[r2SCAN+U] Ba2LaCu2NbO8 (I4/mcm, tetragonal): bulk modulus K = 135 GPa
[DFT-r2SCAN] ordered Ge0.25Si0.75O2 (P3221, trigonal): highest principal lattice thermal conductivity (LTC) at room temperature from an r2SCAN phonon BTE calculation = 6.92 W/(m K)
[DFT-r2SCAN] orthorhombic dicobalt phosphide(102) surface: E_vac − EF = 4.7 eV
[r2SCAN+rVV10] CdGa4Sb4S (R3m): formation energy = -0.3 eV per atom
[r2SCAN+DMFT at 600 K with a fixed double counting, paramagnetic, with an assumed rate for phonons] C11b FeAl2 (remark: with mostly assumed scattering): paramagnetic DMFT Seebeck coefficient at 600 K = 96 μV K⁻¹
[AMSET (on r2SCAN's bands)] K4TeO4 (P-1, triclinic): μn (photodiode) = 1.1 cm2/V·s, hole mobility in the photodiode = 0.5 cm2/V·s
[DD-RSH-CAM with spin-orbit coupling] BaGa2SiSe6 (P1): calculated band gap = 3.5 eV; vs experimental value: BaGa2SiSe6 (trigonal, R3): band gap = 2.88 eV
[DFT-r2SCAN] In5P3Te3 (Pc, monoclinic): total magnetic moment per atom = 0.0 μB/atom
[DFT-r2SCAN] Y3Pd4 (R-3, rhombohedral): bulk modulus K = 99 GPa
[Boltzmann equation in PET-OMat, on a structure that the potential relaxed and DFT didn't] AlCrO3 (R-3, rhombohedral), temperature: 300: average phonon thermal conductivity at room temperature from Boltzmann transport with an ML potential = 27.00 W/(m K), largest eigenvalue of the κl tensor at room temperature (MLIP + BTE) = 28.62 W/(m K), smallest principal value of the MLIP-based BTE lattice thermal conductivity tensor at room temperature = 26.19 W/(m K), κL anisotropy (max/min) at room temperature from the phonon BTE with an ML potential = 1.09, direction-averaged LTC in the isotopically pure limit at room temperature (MLP-based phonon BTE) = 27.17 W/(m K), mean ratio of phonon linewidth to phonon frequency at room temperature from the Boltzmann equation with MLIP force constants = 0.71 %
[HSE06+D3] CdSiP2 (I-42d): calculated band gap = 1.9 eV; vs experimental value: band gap = 2.2 eV (chalcopyrite, 0 K)
[PBE0] dysprosium sesquioxide (Ia-3, cubic) (remark: 4f levels left out): calculated direct gap Eg^dir = 6.22 eV; vs experimental value: band gap = 5.0 eV
[r2SCAN+U] CrTaO4 (I41md): max. atomic moment = 2.44 Bohr magnetons, net magnetization = 0.00 T, magnetic energy difference ΔE = E_other − EFM (lowest-energy other order) = -1 meV per magnetic atom
[DFT-r2SCAN] Ba2MnO4 (I4/mmm, tetragonal): mean atomic volume = 15 Å³ per atom
[DFT-r2SCAN] HgThV2O8 (I-4m2, tetragonal): mean atomic volume = 14 Å³ per atom
[DFT-r2SCAN] Na2ZnO2(11-1) surface (P21/c, monoclinic): valence band maximum below the vacuum level = 3.6 eV